Simulation summary

Task: estimate the ωB97M-V//ωB97X-D3(BJ) result for gaseous RhO⁺ (triplet, cation of: rhodium monoxide).
Answer: electronic energy of the quintet relative to the triplet 0.54 eV

Q: What does r²SCAN+rVV10 give for an M-phase (P21/c) HfO₂ (1̄01) film with 8 layers of metal ions and vacuum on both sides (in-plane lattice relaxed, with areas as cut, bare) (remark: not checked against measurements; the k-mesh can miss a band edge)?
A: The ionisation energy (mean of both faces) is 7.16 eV, the electron affinity (mean of both faces) is 2.51 eV and the calculated band gap (counting any surface states) is 4.65 eV.

Q: What does transition-state theory on HSE06-D3(BJ)//r²SCAN+rVV10 give for the reaction C3H8Cl2NSi* + H* → C3H9Cl2NSi at a full inhibitor layer of trichloro(propyl)silane (bound by Si(nPr)Cl3 + H* → SiC3H7Cl2* + HCl; 2.6 per nm²) on amorphous Si3N4 with 4.3 NH2 and 4.3 NH per nm² (1.16 nm² cell) (remark: r2SCAN+rVV10 missed its lab check on layers' densities and losses; its edge-sharing tetrahedra may be unusually reactive; one patch of a glass that a learned potential made; the slab has a lower form)?
A: The Arrhenius activation energy of the forward reaction (250 °C) is 2.74 eV and the log10 of the rate constant of the forward reaction in s⁻¹ (250 °C) is -13.0.

Q: What does r²SCAN+rVV10 give for Ruddlesden-Popper Sr2HfO4 ((001) film at 0% biaxial strain, space group P42/ncm, the ideal Ruddlesden-Popper cell's axes a ≤ b) (remark: not checked against measurements)?
A: The lattice constant a is 4.103 Å, the lattice constant b is 4.103 Å, the lattice constant c is 12.545 Å, the volume per formula unit is 105.59 Å³ and the mean bond angle at the anions that join octahedra is 170.9 degrees.

Q: What does transition-state theory with Eckart tunneling on ωB97M-V//ωB97X-D3(BJ) give for the gas-phase silylation PtCl2(CO)2 + Si2H6 → Pt(SiH3)Cl(CO)2 + SiH3Cl (remark: not checked against measurements; a far lower saddle may exist)?
A: The log10 of the rate constant in cm³ molecule⁻¹ s⁻¹ (100 °C, high-pressure limit) is -30.2, the log10 of the rate constant in cm³ molecule⁻¹ s⁻¹ (200 °C, high-pressure limit) is -26.9, the log10 of the rate constant in cm³ molecule⁻¹ s⁻¹ (300 °C, high-pressure limit) is -24.7 and the log10 of the rate constant in cm³ molecule⁻¹ s⁻¹ (400 °C, high-pressure limit) is -23.2.

Q: What does harmonic transition-state theory on optB88-vdW//rev-vdW-DF2 give for the reaction Zn(C2H5)2* + MoO2I2* → Zn(C2H5)2I* + MoO2I* on Mo(110) (remark: the same calculation in rev-vdW-DF2 missed its lab check on barriers; only an estimate, as no saddle converged; a reactant or product has no intact minimum)?
A: The log10 of the forward rate constant in s⁻¹ (200 °C, per site at unit coverages) is 0.9, the log10 of the forward rate constant in s⁻¹ (300 °C, per site at unit coverages) is 2.8 and the log10 of the forward rate constant in s⁻¹ (400 °C, per site at unit coverages) is 4.2.

Task: estimate the r²SCAN result for a Ga atom (bonded to 5 O; 3.74 Å from the defect) at interstitial H (charge -1; as H on metal; nearest metals In at 1.9 Å, In at 1.9 Å, Ga at 2.7 Å, Ga at 2.8 Å and Ga at 3.3 Å) in amorphous In-Ga-O with In:Ga = 1:2 (remark: not checked against measurements; a learned potential made the glass; usually not the lowest form at this charge; without the cell's charged background, about 0.2 eV higher per unit of positive charge; with the core hole its sign may differ).
Answer: initial-state Ga 1s binding-energy shift (relative to its element's mean in the defect-free film) -0.03 eV and initial-state Ga 1s binding-energy shift (relative to the same atom without the defect) -0.05 eV

Q: What does scalar-relativistic Hartree-Fock give for an isolated pair of neutral Zr and Ru atoms (lowest electronic state found, spin-unrestricted) (remark: unlike r2SCAN's)?
A: The net number of unpaired spins (0.35 Å apart) is 2, the net number of unpaired spins (0.4 Å apart) is 0.00, the net number of unpaired spins (0.45 Å apart) is 4, the net number of unpaired spins (0.6 Å apart) is 0.00 and the net number of unpaired spins (0.7 Å apart) is 0.00.

Task: estimate the ωB97M-V//r²SCAN+rVV10 result for benzaldehyde adsorbed on Si(100)-(2×1), with one OH and one H on each dimer, and every OH on the same side of the row (coverage 0.85 per nm², reacted: its O on 1 Si, 1 of its C on 1 Si, inserted into a surface bond, and in the surface 1 Si-Si bond opened) (remark: not checked against measurements; other products may be lower).
Answer: reactive adsorption energy from the gas (negative if exothermic) -1.95 eV

Q: What does r²SCAN+rVV10 give for ZrO₂:Si (Pca2₁, Si on 6.25% of cation sites) (clamped to the polar phase's (001) plane at +1% biaxial strain, in its own lowest orientation, one quasi-random Zr30Si2O64 cell) (remark: the best-oriented polar phase is strongly distorted)?
A: The mean Bader charge of Si is 3.30 e, the mean Bader charge of Zr is 2.69 e and the mean Bader charge of O is -1.36 e.

Q: What does r²SCAN-D4//ωB97X-D3(BJ) give for gaseous MoEtCl (name: chloro(ethyl)molybdenum) (remark: not checked against measurements; an electronic state is unsure)?
A: The anion vertical detachment energy (the anion is rearranged) is 2.41 eV.

Q: What does B3LYP-D4/C-PCM give for TS2 (aqueous Si–N cleavage by HF₂⁻, Si(CH₃)(NH₂)₂-NHSiH₃ cluster model of SiCN) (3 further explicit waters, etchant at 1 mol/L, associative path; at this point: 2 H transfers)?
A: The Si-N distance (bond to the leaving group) is 1.860 Å and the magnitude of the imaginary frequency is 882 cm-1.

Task: estimate the r²SCAN+rVV10//rev-vdW-DF2 result for Ta(NH₂)Br₃* dissociation to Ta(NH)Br₃* + H* over ε-TaN(101̄1) with N termination (remark: this method puts whole depositions too far uphill).
Answer: reaction energy (each species adsorbed separately) -0.98 eV

Task: estimate the DFT-LDA result for wz-AlN with B on 8.33% of all cation sites, added plane by plane to adjacent (0001) layers (stress-free, Al44B4N48 cell).
Answer: longitudinal sound speed along c at open circuit 11.16 km/s

Q: What does LAK on r²SCAN geometries give for an O atom (bonded to 3 In at 2.05 to 2.11 Å) in amorphous In-Ga-Zn oxide (In:Ga:Zn = 4:1:1) (defect-free, quenched sample 1) (remark: such values missed their lab check; a learned potential made the glass)?
A: The quadrupole coupling C_Q of ¹⁷O is 4.61 MHz.

Task: estimate the r²SCAN ΔSCF result for B on Si's site in alpha-quartz SiO2 in P3221 (charge -1, atom: Si with 4 O at 1.58 to 1.64 Å, 2.9 Å from the defect) (remark: such values missed their lab check; the frozen core may make Si's shifts 10 to 20% too large).
Answer: core-level Si 2p binding-energy shift (relative to the perfect crystal) -1.22 eV, initial-state part of the Si 2p shift (relative to the perfect crystal) -1.19 eV and final-state (screening) part of the Si 2p shift (relative to the perfect crystal) -0.03 eV

Q: What does r²SCAN+rVV10 give for TMA on the clean RuO₂(110) surface (coverage 0.85 per nm², intact) (remark: this method missed its lab check; the slab's magnetism is unchecked; the slab's magnetism is probably much exaggerated; at best metastable, as a reacted form is lower in r2SCAN+rVV10)?
A: The adsorption energy (against half a free Al2Me6 molecule) is -2.07 eV.

Q: What does binary-encounter-Bethe (BEB) theory on Hartree-Fock orbitals with an ωB97M-V threshold give for gaseous HOF (name: hypofluorous acid) (remark: not checked against measurements)?
A: The electron energy at the peak of the ionization cross section is 114 eV.

Q: What does DD-r²SCAN give for Zn at the Si position (Zn_Si) in 3C-SiC in F4̄3m (in its lowest form at each charge) (remark: not checked against measurements)?
A: The transition level above valence band (-1/-2) is 1.51 eV, the pressure coefficient of the transition level's height above the valence band (-1/-2) is 3 meV/GPa and the pressure coefficient of the transition level's depth below the conduction band (-1/-2) is -5 meV/GPa.

Task: estimate the PBEsol on rescaled r²SCAN geometries (VASP) result for O interstitial at the (111) intrinsic stacking fault in Ru in Fm3̄m (relative to its lowest site in the bulk) (remark: not checked against measurements).
Answer: site energy (2.7 Å from the fault's middle, beside 4 Ru) 0.492 eV and site energy (4.8 Å from the fault's middle, beside 4 Ru) 0.232 eV

Q: What does GGA-PBEsol give for gallium-doped Hf₀.₅Zr₀.₅O₂, monoclinic P21/c polymorph, 6.25% cation-site substitution, 1.56% of O sites vacant as compensation (stress-free, one quasi-random Hf15Zr15Ga2O63 cell) (remark: not checked against measurements)?
A: The mean optical permittivity is 5.06.

Q: What does r²SCAN ΔSCF on r²SCAN+rVV10 geometries give for a surface O atom (bonded to 3 In; 1.4 Å below the surface's top heavy atom; one of 3 alike) of fluorinated (111) surface of cubic bixbyite In₂O₃ with 10.1 F atoms per nm² (remark: its lab check passed, but had no case like this; one of several forms of this termination)?
A: The core-level O 1s binding energy (from the vacuum level, calibrated to one measured line) is 536.12 eV, the core-level O 1s binding-energy shift (relative to the substrate's own line) is 0.03 eV, the initial-state part of the O 1s shift (relative to the substrate's own line) is -0.27 eV and the final-state (screening) part of the O 1s shift (relative to the substrate's own line) is 0.30 eV.

Task: estimate the vdW-DF2 result for Mn₂(CO)₁₀ on the bare copper (111) surface (coverage 0.67 per nm², reacted: split into 2 × MnC5O5 (on Cu), 1 Mn-Mn bond opened) (remark: the same calculation in r2SCAN+rVV10 missed its lab check; other products may be lower).
Answer: reactive adsorption energy from the gas (negative if exothermic) -0.67 eV

Q: What does r²SCAN+rVV10 give for one V atom on a free-standing h-BN sheet, one layer thick, with a 21.8° grain boundary built from 5-7 dislocation cores with B-B bonds (remark: not checked against measurements; assumes that the spin changes freely)?
A: The barrier to pass through the sheet from where it lands (from above) is 2.24 eV and the barrier to pass through the sheet from where it lands (from below) is 2.07 eV.

Q: What does r²SCAN give for the F-43m SiGe host with bismuth incorporated at 3.7% of the germanium lattice positions (8.7×10²⁰ cm⁻³) (ordered alloy, periodic array of neutral dopants, at the undoped r2SCAN lattice, no spin-orbit coupling) (remark: not checked against measurements)?
A: The calculated band gap of the undoped host is 0.774 eV.

Task: estimate the ωB97M-V//ωB97X-D3(BJ) result for the oxidative addition reaction PtCl₂(CO)₂ + NH₃ → PtH(NH₂)Cl₂(CO)₂ in the gas phase (remark: this method missed its lab check on transition metals' reaction enthalpies).
Answer: reaction enthalpy at 298 K 160.2 kJ/mol, Gibbs energy of reaction at 100 °C and 1 bar 212.2 kJ/mol, Gibbs energy of reaction at 200 °C and 1 bar 226.2 kJ/mol, Gibbs energy of reaction at 300 °C and 1 bar 240.1 kJ/mol and Gibbs energy of reaction at 400 °C and 1 bar 253.8 kJ/mol

Q: What does HISS give for O interstitial in an amorphous Ga-Zn mixed oxide (Ga:Zn = 2:1 by moles of metal) (at a site where it rests at charge 0 as a peroxide ion, with O bonded to Ga at 2.06 Å, Ga at 2.22 Å, and O bonded to Ga at 1.95 Å, Ga at 2.08 Å, Fermi level at the conduction band minimum, against ½O2) (remark: a learned potential made the glass; not checked against measurements, and a related check on crystals missed; one site in one model)?
A: The formation energy (charge 0) is 1.38 eV and the formation energy (charge -2) is -2.36 eV.

Q: What does r²SCAN-D4//ωB97X-D3(BJ) give for the gas-phase dissociative ionization e⁻ + GeMe(OMe)2 → GeMe(OMe)⁺ + OCH3 + 2 e⁻ (remark: not checked against measurements)?
A: The thermochemical threshold energy at 0 K is 10.21 eV.

Q: What does r²SCAN+rVV10 give for the reaction Si-O + HCl → Si-Cl + H-O of one molecule with one Si-O bond in hybrid organosilica glass (SiCOH) with CH₂ substituted for one in four bridging oxygens (simulation cell Si₃₂C₁₆O₄₈H₃₂) (at one 1.63 Å bond picked for a low transition state, with the attacked Si bonded to 2 O and 2 C, and the leaving O to 2 Si at an angle of 134° to the bond) (remark: barely checked against measurements; the glass is a bond-switching model; probably about 0.2 eV too low, to judge by coupled cluster on molecules; the attacked bond doesn't fully break)?
A: The transition-state energy (relative to the free gas and the empty glass) is 0.85 eV and the activation barrier (from the molecule's lowest state beside the bond) is 1.31 eV.

Q: What does HISS give for the hydrogen-decorated indium vacancy close to the a-Al₂O₃/bixbyite-In₂O₃(001) interface (3.7 Å into the bixbyite In2O3 from interface 1) (remark: one site in one model; not checked against measurements)?
A: The passivation reaction energy (negative if exothermic) exchanging atoms with H2 molecules (Fermi level at mid-gap of bixbyite In2O3) is -2.84 eV.

Task: estimate the ωB97M-V//ωB97X-D3(BJ) result for the unimolecular decomposition of the free OsBr cation to Br + Os⁺ (remark: not checked against measurements; includes a large, rough spin-orbit shift).
Answer: dissociation energy at 0 K 2.96 eV

Q: What does a mean-field microkinetic model on rev-vdW-DF2 (worse than guessing on published processes) give for thermal ALD of TiAl on Al-terminated γ-TiAl(110) from Ti(CH3CH(CH3)O)4, then Al(CH3CH(CH2)CH3)3 (doses: 10 Pa for 2 s then 100 Pa for 10 s, with 5 s purges) (remark: this model missed its lab check; the model has no sink for the precursor's carbon, so any that stays limits growth; saturation is unsure, as dense layers rebuild the surface; no growth of TiAl, with solid C favoured; that may be false, as this functional puts deposition too far uphill; the co-reactant alone keeps depositing its own metal; not yet steady)?
A: The net Al growth per cycle (400 °C) is 0.11 atoms/nm² and the net Ti growth per cycle (400 °C) is 0.00 atoms/nm².